* Si2CGe (space group Cm, monoclinic), (010) slab, 6.6 Å slab: HSE (remark: doubtful: this k-mesh is coarse for a metal) electron affinity 4.19 eV
* Ru3GaAl2 (space group Cmmm, orthorhombic), neutral Ga vacancy defect, 24-atom supercell: HSE density of states within about 0.4 eV of the Fermi level 0.707 states/eV per atom
* Ag3PSe4 (space group Pmn21, orthorhombic), Nb replacing Ag (site 2 of 2), sublattice concentration 1/12: optB86b-vdW (remark: doubtful: it includes the strain energy of another functional's geometry) substitution energy -0.14 eV
* Cd2HgS3 (space group Cm, monoclinic), neutral S vacancy defect (site 4 of 6), 36-atom supercell: M11 computed widest gap near the Fermi level 6.841 eV, computed gap between filled and empty levels 6.841 eV
* Zr2TiGeO8 (space group P1), neutral Ge-on-Zr antisite (site 1 of 2), 36-atom cell, from the pure elements: r²SCAN formation energy 6.22 eV
* Sr2Ca2La4In7Sn (space group Cm, monoclinic), middle pair: HSE density of states within about 0.4 eV of the Fermi level 0.528 states/eV per atom
* BeMg3S4 (space group I-42m, tetragonal): SG4 hole mass (harmonic mean over directions) 0.624 m_e
* TaTi5C4Si2 (space group P-3m1, trigonal), neutral Ta vacancy defect, pure-element reservoirs, 48-atom supercell: optB88-vdW (remark: doubtful: it includes the strain energy of another functional's geometry) formation energy 5.64 eV
* NiSiP2 (space group P3m1, trigonal), Sn replacing Si, doped with 25% tin: DFT-LDA density of states within about 0.4 eV of the Fermi level 0.362 states/eV per atom
* GaAl7As4Sb4 (space group R3), neutral Ga-on-As antisite (next to 3 Al and 1 Ga), 32-atom cell, from the pure elements: GGA-PBEsol formation energy 1.22 eV
* CaYNi2As2 (space group P63/mmc, hexagonal): mBEEF density of states within about 0.4 eV of the Fermi level 0.478 states/eV per atom
* HfZrMoZn (space group P4mm, tetragonal), (110) slab, 4.8 Å slab: r²SCAN-L work function 4.09 eV
* AgInTe2 (space group P3m1), (11-20) surface, 9.1 Å film: GGA-PBEsol computed band gap 0.89 eV; vs experiment: bulk AgInTe2 (I-42d): band gap = 1.0 eV (approximate)
* LiNbRhIn (space group F-43m): SevenNet-l3i5 (machine-learned potential) volume 16.4 Å³ per atom
* B5As3Sb2 (space group C2, monoclinic): r²SCAN formation energy 0.10 eV per atom
* BaPtO3 (barium platinate) (space group C2/m, monoclinic): GGA-PBEsol formation energy -1.64 eV per atom